First-principles data

optB88-vdW//r²SCAN+rVV10 predicts that the reaction Hf(OtBu)4 → Hf(OtBu)3* + OtBu* (Hf(OtBu)4 = tetrakis(tert-butoxo)hafnium) on bare Pt(111) surface (lateral cell area: 1.67 nm²) (remark: r2SCAN+rVV10 missed its lab check on barriers; its electronic state is in doubt; the saddle may be that of another motion) has an activation barrier (from the adsorbed state) of 0.83 eV and a transition-state energy (relative to the separated reactants) of -1.47 eV. r²SCAN+rVV10 gives the reaction Si-H* + HfCl4 → Si-HfCl3* + HCl (ligand exchange on a hydrogen-ended surface) on H:Si0.5Ge0.5(100)-2×1 (two H per dimer, one on each atom) (1.22 nm² slab cell) (remark: not checked against measurements; one random arrangement of the alloy) an activation barrier (from the adsorbed state) of 1.66 eV, a transition-state energy (relative to the separated reactants) of 1.19 eV, a reverse barrier (from the adsorbed products) of 0.21 eV and an overall barrier (largest rise from any state to a later one, desorption included) of 1.88 eV. optB88-vdW//r²SCAN+rVV10 predicts that the reaction N-H* + Hf(OiPr)4 → N-Hf(OiPr)3* + iPrOH (Hf(OiPr)4 = tetraisopropoxohafnium) on a-Si3N4 with 4.3 NH2/nm² and 4.3 NH/nm² (lateral cell area: 2.33 nm²) (remark: r2SCAN+rVV10 missed its lab check on barriers; its edge-sharing tetrahedra may be unusually reactive; one patch of a glass that a learned potential made; the slab has a lower form) has an activation barrier (from the adsorbed state) of 0.91 eV and a transition-state energy (relative to the separated reactants) of -1.27 eV. HSE06-D3(BJ)//r²SCAN+rVV10 predicts that the reaction Si-H* + Ge2H6 → Si-GeH2(GeH3)* + H2 on Si(100) (2×1) reconstructed surface with every dimer atom capped by one H (lateral cell area: 1.18 nm²) (remark: r2SCAN+rVV10 missed its lab check on barriers) has an activation barrier (from the adsorbed state) of 2.42 eV and a transition-state energy (relative to the separated reactants) of 1.88 eV. r²SCAN+rVV10 predicts that the reaction O-H* + SiPh(OMe)3 → O-SiPh(OMe)2* + MeOH (SiPh(OMe)3 = trimethoxy(phenyl)silane) on a-SiO2 slab with 4.1 surface OH per nm² (lateral cell area: 1.45 nm²) (remark: this method missed its lab check on barriers; one patch of a glass that a learned potential made; the slab has a lower form) has an activation barrier (from the adsorbed state) of 1.35 eV and a transition-state energy (relative to the separated reactants) of -0.11 eV. HSE06-D3(BJ)//r²SCAN+rVV10 predicts that the reaction SiMe3Cl → SiMe3* + Cl* (dissociative adsorption) on bare monoclinic HfO2(-111) (1.31 nm² slab cell) (remark: r2SCAN+rVV10 missed its lab check on barriers; a lower path may exist) has an activation barrier (from the adsorbed state) of 0.47 eV, a transition-state energy (relative to the separated reactants) of -0.52 eV, a reverse barrier of 1.92 eV and an overall barrier (largest rise from any state to a later one) of 0.47 eV. PBE0-D3(BJ) on r²SCAN+rVV10 geometries predicts that the reaction La-O + H2O → La-OH + H-O of one molecule with one La-O bond in LaAlO3 in non-crystalline form (at a representative 2.5 Å La–O bond, with the attacked La coordinated by 8 O, and the leaving O by 1 Al and 3 La at 92°, 98° and 104° to that bond) (remark: barely checked against measurements; a learned potential made the glass; other bonds change too; probably about 0.2 eV too low, to judge by coupled cluster on molecules; the search is unsure in glasses with a metal; includes the molecule's move from another atom, where it may react more easily; the attacked bond doesn't fully break; a higher saddle may lie on the way) has an activation barrier (from the molecule's lowest state beside the bond) of 0.97 eV. ωB97M-V//r²SCAN+rVV10 with a CCSD(T) cluster correction predicts that the reaction SiH2Cl* + H* → SiH2* + HCl(g) (elimination from an adsorbed fragment; the group's Cl leaves with the other site's H, and its Si atom bonds to that site) at two neighbouring atoms of a step's edge (Si-SiH2Cl and Si-H) on otherwise H-passivated 4H-SiC(000-1) surface with bilayer-high steps (2.62 nm² slab cell) (remark: not checked against measurements) has an activation barrier of 2.96 eV and a reverse barrier (from the adsorbed products) of 0.72 eV. optB88-vdW//r²SCAN+rVV10 predicts that the reaction CH3O3S* + H2 → MeSO3H + H* at a full inhibitor layer of methanesulfonic acid (bound by MeSO3H → CH3SO3* + ½ H2; 5.7 per nm²) on bare Ru(0001) surface (lateral cell area: 1.57 nm²) (remark: r2SCAN+rVV10 missed its lab check on layers' densities and losses; a higher saddle may lie on the way; the reference surface relaxed to a lower form) has an activation barrier (from the adsorbed state) of 1.43 eV and a transition-state energy (relative to the separated reactants) of 0.88 eV. rev-vdW-DF2 on r²SCAN+rVV10 geometries predicts that the reaction B-C + H2O → B-OH + H-C of one molecule with one B-C bond in amorphous SiBCN (hydrogen content 8 at.%, cell composition Si28B24N54C8H10) (bond with min. E_TS among those tested) (remark: barely checked against measurements; the glass is a bond-switching model; this glass's gap and easiest reactions may be those of defects; probably about 0.2 eV too low, to judge by coupled cluster on molecules; the molecule may have easier ways to react) has an activation barrier (from the molecule's lowest state beside the bond) of 1.01 eV. rev-vdW-DF2//r²SCAN+rVV10 predicts that the reaction C8H17S* → C8H16 + SH* at a full inhibitor layer of 1-octanethiol (bound by OctSH + OH* → C8H17S* + H2O; 4.5 per nm²) on a-Al2O3 slab with 7.2 surface OH per nm² (lateral cell area: 1.11 nm²) (remark: r2SCAN+rVV10 missed its lab check on layers' densities and losses; one patch of a glass that a learned potential made; the slab has a lower form) has an activation barrier of 2.17 eV, a reaction energy (to the adsorbed products) of 0.90 eV, a reaction energy (to the separated products) of 1.39 eV and a desorption energy of the gaseous product of 0.49 eV. ωB97M-V//r²SCAN+rVV10 gives the reaction O-H* + Mo(cht)(CO)3 → O-Mo(CO)3(cht·H)* (Mo(cht)(CO)3 = tricarbonyl(cycloheptatriene)molybdenum) on a-Ta2O5 slab with 4.7 surface OH per nm² (lateral cell area: 1.27 nm²) (remark: r2SCAN+rVV10 missed its lab check on barriers; one patch of a glass that a learned potential made; the saddle may be that of another motion; the slab has a lower form) an activation barrier (from the adsorbed state) of 1.62 eV and a transition-state energy (relative to the separated reactants) of 0.19 eV. PBE0-D3(BJ) on r²SCAN+rVV10 geometries gives the reaction Si-O + H2O → Si-OH + H-O of one molecule with one Si-O bond in HfSiO4 in non-crystalline form (at one 1.59 Å bond chosen for a low-energy saddle point, where the Si under attack has 4 O neighbours and the leaving O has 1 Si and 1 Hf, its other bond lying at 117° to this one) (remark: barely checked against measurements; a learned potential made the glass; other bonds change too; probably about 0.2 eV too low, to judge by coupled cluster on molecules; the search is unsure in glasses with a metal; includes the molecule's move from another atom, where it may react more easily; the attacked bond doesn't fully break) an activation barrier (from the molecule's lowest state beside the bond) of 1.34 eV. rev-vdW-DF2//r²SCAN+rVV10 gives the etch step (*Ge)2GeF2 + HF(g) → (*Ge)GeF3 + *GeH (HF breaking the Ge-Ge back bond; once the site has reacted with 1 F2) on Ge(111) with a single fluorine atom chemisorbed on each first-layer germanium atom (periodic slab with a lateral area of 1.25 nm²) (remark: r2SCAN+rVV10 missed its lab check on barriers; an adsorbed atom starts beneath the surface; other bonds change too) an activation barrier (from the adsorbed state) of 1.05 eV, a transition-state energy (relative to the separated reactants) of 0.75 eV, a reverse barrier of 0.60 eV and an overall barrier (largest rise from any state to a later one) of 1.05 eV. r²SCAN+rVV10 gives the reaction SiMe3* → SiMe2* + Me* (further dissociation; following SiMe3(NMe2) → SiMe3* + NMe2*; the grafted Si is bonded to one Ir of the surface) on Ir(111) clean surface (1.02 nm² slab cell) (remark: not checked against measurements) an activation barrier (from the start of the path) of 0.34 eV and a reverse barrier of 0.33 eV. r²SCAN+rVV10 predicts that the reaction Si-N + HBr → Si-Br + H-N of one molecule with one Si-N bond in amorphous SiCN:H with a hydrogen content of 39 at.% (simulation cell Si36N22C28H54) (N bound to 3 Si is displaced from Si with 1 N and 3 C ligands, at a single representative 1.77 Å bond forming Si–N–Si angles of 113° and 119°) (remark: barely checked against measurements; the glass is a bond-switching model; probably about 0.2 eV too low, to judge by coupled cluster on molecules; the highest of 2 saddles; the molecule is no longer intact at the start) has an activation barrier (from the molecule's lowest state beside the bond) of 1.52 eV.